Crystal & Space group & Functional & Density [g/cm³] & Cohesive energy [eV/atom] & States at Fermi level [per eV per atom] \\
\hline
B$_{2}$CoFe & No. 31 & r2SCAN & 7.23 & 5.69 & 0.457 \\